Computed values

compound  theory  remark  result
amorphous Ta10Te90 oxide  r2SCAN with HSE06's shift  a learned potential made the glass  calculated optical gap E_opt from Tauc extrapolation 3.669 eV; n(633 nm) 2.221
non-crystalline AsSbTeSe (atomic ratio As:Sb:Te:Se = 28:23:24:25)  r2SCAN with HSE06's shift  a learned potential made the glass; this method failed a lab check: Tauc gap, between like materials  calculated optical gap E_opt from Tauc extrapolation 0.958 eV
non-crystalline AsS (atomic ratio As:S = 41:59)  r2SCAN with HSE06's shift  a learned potential made the glass; this method failed a lab check: Tauc gap, between like materials  calculated optical gap E_opt from Tauc extrapolation 2.120 eV
amorphous Al60Zr33Si7 oxynitride with 40% N  r2SCAN with HSE06's shift  a learned potential made the glass  calculated optical gap E_opt from Tauc extrapolation 3.811 eV; n(633 nm) 2.106